DFT results

Crystal	Space group	Theory	Result
Sr2GaGe	P21/m	r²SCAN	number of 4p electrons per germanium atom in filled states 3.6; barycentre of the filled part of the Ge 4p band referenced to the Fermi energy -1.70 eV
La3PuO6Cl3	P2_1, No. 4	r2SCAN+U	number of 5f electrons per plutonium atom in filled states 4.6; VBM-referenced center of mass of the occupied Pu 5f partial DOS -1.98 eV; number of 2p electrons per oxygen atom in filled states 4.6; VBM-referenced center of mass of the occupied O 2p partial DOS -2.45 eV; number of 3p electrons per chlorine atom in filled states 5.4; VBM-referenced center of mass of the occupied Cl 3p partial DOS -2.15 eV
Zr4Co3Al16	P4/mmm	r²SCAN	number of 4d electrons per zirconium atom in filled states 3.4; barycentre of the filled part of the Zr 4d band referenced to the Fermi energy -2.80 eV; number of 3d electrons per cobalt atom in filled states 8.2; barycentre of the filled part of the Co 3d band referenced to the Fermi energy -2.17 eV; number of 3p electrons per aluminum atom in filled states 2.2; barycentre of the filled part of the Al 3p band referenced to the Fermi energy -3.96 eV
ZrPd12Cu6	R-3, No. 148	r²SCAN	number of 4d electrons per zirconium atom in filled states 2.7; barycentre of the filled part of the Zr 4d band referenced to the Fermi energy -3.27 eV; number of 4d electrons per palladium atom in filled states 9.4; barycentre of the filled part of the Pd 4d band referenced to the Fermi energy -2.68 eV; number of 3d electrons per copper atom in filled states 9.8; barycentre of the filled part of the Cu 3d band referenced to the Fermi energy -2.15 eV
Mo5B2P	I4/mcm, No. 140	r²SCAN	number of 4d electrons per molybdenum atom in filled states 5.2; barycentre of the filled part of the Mo 4d band referenced to the Fermi energy -3.51 eV; number of 2p electrons per boron atom in filled states 2.5; barycentre of the filled part of the B 2p band referenced to the Fermi energy -4.65 eV; number of 3p electrons per phosphorus atom in filled states 3.4; barycentre of the filled part of the P 3p band referenced to the Fermi energy -5.86 eV
Tutton salt Tl2Mn(SeO4)2·6H2O	-	r2SCAN+U	number of 1s electrons per hydrogen atom in filled states 0.4; VBM-referenced center of mass of the occupied H 1s partial DOS -8.15 eV; number of 4p electrons per selenium atom in filled states 1.4; VBM-referenced center of mass of the occupied Se 4p partial DOS -6.53 eV; number of 2p electrons per oxygen atom in filled states 5.0; VBM-referenced center of mass of the occupied O 2p partial DOS -4.21 eV
C9H8N2S	P4_3, No. 78	r2SCAN+rVV10	number of 2p electrons per carbon atom in filled states 2.8; VBM-referenced center of mass of the occupied C 2p partial DOS -5.33 eV; number of 1s electrons per hydrogen atom in filled states 0.6; VBM-referenced center of mass of the occupied H 1s partial DOS -6.89 eV; number of 2p electrons per nitrogen atom in filled states 3.9; VBM-referenced center of mass of the occupied N 2p partial DOS -5.37 eV
La8CuZn2	C2/m, No. 12	r²SCAN	number of 3d electrons per zinc atom in filled states 9.9; barycentre of the filled part of the Zn 3d band referenced to the Fermi energy -7.03 eV
BaSn2O3	Pnna, No. 52	r²SCAN	number of 2p electrons per oxygen atom in filled states 5.1; VBM-referenced center of mass of the occupied O 2p partial DOS -3.66 eV
MnP-type RhGe	-	r²SCAN	number of 4d electrons per rhodium atom in filled states 8.4; barycentre of the filled part of the Rh 4d band referenced to the Fermi energy -2.71 eV; number of 4s electrons per germanium atom in filled states 1.4; barycentre of the filled part of the Ge 4s band referenced to the Fermi energy -8.99 eV; number of 4p electrons per germanium atom in filled states 2.6; barycentre of the filled part of the Ge 4p band referenced to the Fermi energy -3.74 eV
Sc2Mn12Si7	P-6, No. 174	r²SCAN	number of 3d electrons per scandium atom in filled states 1.9; barycentre of the filled part of the Sc 3d band referenced to the Fermi energy -2.11 eV; number of 3d electrons per manganese atom in filled states 5.8; barycentre of the filled part of the Mn 3d band referenced to the Fermi energy -2.58 eV; number of 3p electrons per silicon atom in filled states 3.3; barycentre of the filled part of the Si 3p band referenced to the Fermi energy -3.58 eV
SrPbBi2TiNb2O12	I4mm, No. 107	r²SCAN	number of 2p electrons per oxygen atom in filled states 4.9; VBM-referenced center of mass of the occupied O 2p partial DOS -2.76 eV